Simulation summary

We ran r²SCAN with semicore states on a Zn atom (bonded to 3 O at 1.86 to 1.91 Å) in reduced-density amorphous InGaZnO₄ (ρ = 5.24 g cm⁻³) (quenched structure 8, no defects) (remark: such values missed their lab check; a learned potential made the glass) and found that its ⁶⁷Zn NMR quadrupolar coupling parameter C_Q is 56.2 MHz.